Calculated properties

At the PBEsol level, Ti3Mn (space group Pm-3m, no. 221) (remark: without LO-TO splitting) shows a highest Γ-point phonon frequency of 294 cm^-1.
At the PBEsol level, rutile RuO2 shows a unit cell dimension a of 4.466 Å, a unit-cell edge length c of 3.092 Å, a mass per unit volume of 7.166 g/cm^3, a nearest-neighbor distance averaged over all atoms of 1.933 Å and a smallest separation between any ruthenium atom and another atom of 1.933 Å. Experiment gives it a = 4.51, c = 3.11 Å (tetragonal) and a density of 7.05 g/cm³.
According to PBEsol+U, CsCuO (space group I4/mmm, no. 139) has an average electron effective mass of 0.43 mₑ.
At the TPSS level, RbTl2Bi (space group Fm-3m) shows a density of states N(E) averaged over approximately EF ± 0.2 eV of 0.176 states/eV per atom and an average vF of 5.705 10⁵ m/s.